Calculated properties

Compound; Space group; Case; Method; Remark; Result; experimental value
PbSn2GeSe2Te2; Pm; (001) in-plane biaxial strain of -1.6%; DFT-HSE06; -; calculated lowest direct bandgap 0.646 eV; -
Mg4CdTe5; I-4m2; -; DFT-r2SCAN; -; bulk modulus K 38 GPa; -
PbPtF6; R-3; -; PET-OMat-S (machine-learned potential); -; bulk modulus K 12 GPa; -
Ti2VAlC2; P3m1; -; WC; -; DOS within ~0.4 eV of EF 0.382 states/eV per atom; -
CsH; P6_3/mmc; -; DFT-HSE06; -; calculated bandgap 3.08 eV; CsH (Fm-3m): band gap 4.4 eV (at zero pressure)
VHf3O8; Immm; -; DFT-r2SCAN; doubtful: the cell and its end members may not have kept one structure; excess enthalpy over a mechanical mixture of P42/mnm VO2 and P42/mnm HfO2 55.43 meV per atom; -
Co3Ge2; R-3m; -; DFT-r2SCAN; -; "DOS within ~0.2 eV of EF 0.642 states/eV per atom; spin polarisation near the Fermi level -18.41 %; largest local spin magnetic moment μ_spin 1.116 Bohr magnetons"; -
CdHgSSe; Pmm2; -; PET-OMAD-S (machine-learned potential); -; bulk modulus K 54 GPa; -